{"compound": "InGa3Al2N6", "space_group": "Pmm2", "system": "O incorporated on the N sublattice (ON) (site 4 of 4), x_O = 8.33%", "method": "HSE06 hybrid DFT", "calculated widest band gap in the vicinity of the Fermi level [eV]": 1.881, "calculated energy of the lowest unoccupied state relative to the highest occupied state [eV]": 0.000}
{"compound": "MgPd6Ag5", "space_group": "C2/m", "system": "neutral Pd vacancy (next to 6 Ag, 2 Mg and 4 Pd), 36-atom cell", "method": "r2SCAN meta-GGA", "mean outward displacement of first-shell atoms from the defect site [Å]": -0.026, "largest displacement magnitude among host-lattice atoms [Å]": 0.052}
{"compound": "La2BiTe (110)", "space_group": "I4_1/amd", "system": "t_film = 9.2 Å", "method": "HISS", "N(E) within ~0.2 eV of EF [states/eV per atom]": 0.488}
{"compound": "Ta3Nb4Fe", "space_group": "P4/mmm", "system": "neutral Fe vacancy, 32-atom cell", "method": "r2SCAN+rVV10", "remark": "doubtful", "M_tot per cell [μ_B]": 2.275}
{"compound": "YSc2N3 (001)", "space_group": "P4/nmm", "system": "t_film = 13.8 Å", "method": "r2SCAN+rVV10", "remark": "doubtful: it includes the strain energy of another functional's geometry", "E_surf [J/m²]": 1.06}
{"compound": "AgCd2AlSe4", "space_group": "I-42m", "system": "neutral vacant Al site (VAl), 32 atoms per supercell, pure elements as reference", "method": "r2SCAN+rVV10", "defect formation enthalpy ΔHf [eV]": 5.22}
{"compound": "Ir2Co4Pt (100)", "space_group": "Imm2", "system": "t_film = 5.2 Å", "method": "DFT-LDA", "remark": "doubtful: it includes the strain energy of another functional's geometry", "E_surf [J/m²]": 3.39}
{"compound": "ScZrCoSi2 (010)", "space_group": "C2/m", "system": "t_film = 7.7 Å", "method": "DFT (PBEsol)", "E_surf [J/m²]": 2.47}
{"compound": "Pt5Ni3Si8", "space_group": "Pm", "system": "neutral Si vacancy (site 6 of 8), 32-atom cell, from the pure elements", "method": "HSE06 hybrid DFT", "remark": "doubtful: it includes the strain energy of another functional's geometry", "defect formation enthalpy ΔHf [eV]": 1.08}
{"compound": "TaIrCo (10-10)", "space_group": "P6_3/mmc", "system": "t_film = 7.3 Å", "method": "HSE06 hybrid DFT", "workfunction [eV]": 3.63}
{"compound": "skutterudite LaPt4Ge12", "system": "neutral native Pt interstitial (Pt_i), 34-atom supercell", "method": "r2SCAN+SOC", "N(E) within ~0.4 eV of EF [states/eV per atom]": 0.343}
{"compound": "L12 trinickel aluminide", "system": "Li incorporated on the Ni sublattice (LiNi), 1-in-24 replacement", "method": "DFT (PBEsol)", "ΔE_sub [eV]": 0.51}
{"compound": "La8Rh3Co", "space_group": "R-3m", "system": "Sr incorporated on the La sublattice (SrLa) (next to 3 Rh), 1-in-16 replacement", "method": "PET-OMat-S (machine-learned potential)", "ΔE_sub [eV]": 0.47}
{"compound": "CsRu2P2", "space_group": "I4/mmm", "method": "LAK", "N(E) within ~0.4 eV of EF [states/eV per atom]": 0.434}
{"compound": "Ca2HfTaN4", "space_group": "P2/m", "system": "P substituting for N (next to 3 Ca, 2 Hf and 1 Ta), 1 in 16", "method": "DFT (PBEsol)", "N(E) within ~0.4 eV of EF [states/eV per atom]": 0.205}
{"compound": "Zr4CuGa", "space_group": "P4/mcc", "method": "MACE-MPA-0 (machine-learned potential)", "elastic tensor component C44 [GPa]": 38.03, "Poisson's ratio (Hill)": 0.371, "vL (polycrystal) [km s⁻¹]": 4.313, "aggregate shear-wave velocity VS [km s⁻¹]": 1.951, "Debye characteristic temperature from elastic data [K]": 241.5}